crystal, symmetry, case, functional, electronic DOS in a window of about ±0.2 eV centered on the Fermi energy [states/eV per atom], average Fermi velocity [10⁵ m/s], total energy per atom referenced to zero strain [meV/atom], shearing stress [GPa]
MoW2Zr, P2/m, strained +1.5% in shear between [001] and [010], PW91, 0.775, 5.005, 0.885, 1.105